First-principles data

With GGA-PBEsol, we obtain for cubic Al12 Cr1 (Im-3) a frequency of the lowest Γ-point optical mode (negative values denote imaginary frequencies) of 154.3 cm-1.
Calculations on cubic C1 Ga1 Zr3 (Pm-3m) with GGA-PBEsol yield a frequency of the lowest Γ-point optical mode (negative values denote imaginary frequencies) of 120.0 cm-1.
With PET-OMAD-S (machine-learned potential), we obtain for tetragonal Ag4 O5 Se1 (I4/m) a frequency of the lowest Γ-point optical mode (negative values denote imaginary frequencies) of 39.82 cm-1.
Calculations on hexagonal C2 Se1 Sn1 V4 (P-6m2) with SevenNet-0 (machine-learned potential) yield a frequency of the lowest Γ-point optical mode (negative values denote imaginary frequencies) of 53.07 cm-1.
Calculations on rhombohedral In2 Mo1 N6 W1 (R3) with GGA-PBEsol yield a frequency of the lowest Γ-point optical mode (negative values denote imaginary frequencies) of 128.4 cm-1, an average electronic part of the relative permittivity of 12.31, an onset of the high-absorption region (α ≥ 10/μm) of 1.878 eV, a reflectance R at λ = 589 nm of 45.79 %, a n(589 nm) of 4.924 and a n(193 nm) of 1.889.
Calculations on triclinic C31H16Br2N9 (P-1) (at 1.5 GPa) with PET-OMAD-S+D3(BJ) (machine-learned potential) (remark: doubtful: the cell isn't fully relaxed) yield a frequency of the lowest Γ-point optical mode (negative values denote imaginary frequencies) of 30.76 cm-1.
With LDA, we obtain for CdIrNiGa (F-43m) a frequency of the lowest Γ-point optical mode (negative values denote imaginary frequencies) of 129.3 cm-1.
With GGA-PBEsol, we obtain for rhombohedral tin carbide (SnC) (R3m) a frequency of the lowest Γ-point optical mode (negative values denote imaginary frequencies) of 13.13 cm-1.